First-principles data

compound  symmetry  functional  electron effective mass m* [mₑ]
AlMgO4Sc  R3m, no. 160  r2SCAN  2.60
BiCd2F8Na  I4/mmm, no. 139  r2SCAN  0.87
BaS4W  P21/c, no. 14  r2SCAN+rVV10  1.90
ordered Cs0.5Rb0.5C  Pnma, no. 62  r2SCAN  1.40